Calculated properties

(101) surface of α-cristobalite SiO2 with a single-silanol density of 4.9 nm⁻², etch step (*O)2TiF2 + HF(g) → (*O)TiF3 + *OH (HF breaking the Ti-O back bond; once the site has reacted with 1 HF; Ti in place of the reacting Si atom; the site also has a dative bond to *OH), lateral cell size: 1.63 nm² | HSE06-D3(BJ)//r2SCAN+rVV10 | calculated initial thin-slab band gap including surface states 6.01 eV | highest occupied level of the slab relative to the vacuum level before reaction -9.24 eV | vacuum-aligned LUMO level of the starting slab -3.23 eV | calculated Eg of the thin slab with adsorbed products, surface states included 5.18 eV